DFT results

Formula, Symmetry, Functional, Total magnetic moment per atom [Bohr magnetons per atom]
CuLa4Zn3, P4/mmm, r2SCAN meta-GGA, 0.0
NaO4V2, Pmc2_1, r²SCAN+U, 0.4
Cl6CuHgTl2, C2/m, r²SCAN+rVV10, 0.0
Mn6Sn6Ti, P6/mmm, r2SCAN meta-GGA, 0.0
ClCs2I5V, Cm, r²SCAN+U+rVV10, 0.1
Br6CeLi2Na, R3, r²SCAN+U, 0.1
Ba2Fe11Ge2O22, P-3m1, r²SCAN+U, 0.4
RbSe2U, P6_3/mmc, r²SCAN+rVV10, 0.8
TlHgV2Br8, P1, r²SCAN+U+rVV10, 0.2
Gd2Hf2O7, C2/m, r2SCAN meta-GGA, 0.0
CoNi2Pt, I-4m2, r2SCAN meta-GGA, 1.0
Ca3MnO6Zn, R-3c, r²SCAN+U, 0.0
Br12Tl5U2, C2/m, r²SCAN+U, 0.3
LiTiVSe4, Cm, r2SCAN meta-GGA, 0.3
As4O11Yb4, P1, r2SCAN meta-GGA, 0.0
GdP2Y, R-3m, r2SCAN meta-GGA, 1.8
Ga3Mg2Ru, P6_3/mmc, r2SCAN meta-GGA, 0.1
BrFeO2Sr, C2/m, r²SCAN+U, 0.0
CrCu2GaO4, P-3m1, r²SCAN+U, 0.0
AlMn3Pt4, I4/mmm, r2SCAN meta-GGA, 0.0
Au3Ba7Sr, Cm, r²SCAN+rVV10, 0.1
Ba2Bi2SSc2, I4/mmm, r²SCAN+rVV10, 0.2
MnSe5Sr2Zr, Cmc2_1, r²SCAN+rVV10, 0.0
FK6O3, P2_1/m, r2SCAN meta-GGA, 0.1